rhombohedral LaAlO3 (R-3c), F on O's site next to Hf on Al's site; HSE06 hybrid DFT (remark: shallow levels aren't counted); most positive stable charge state 2 e; most negative thermodynamically stable charge state 1 e